low-density a-InGaZnO4 (ρ = 5.53 g/cm³), In atom (bonded to 6 O; 3.07 Å from the defect) at interstitial H (charge +1; as a hydroxyl; nearest metals In at 2.6 Å, Zn at 2.7 Å, In at 2.8 Å, Ga at 3.0 Å and In at 3.1 Å) by LAK on r2SCAN geometries (remark: such values missed their lab check, which had only other elements; a learned potential made the glass) => QCC C_Q for In-115 -150 MHz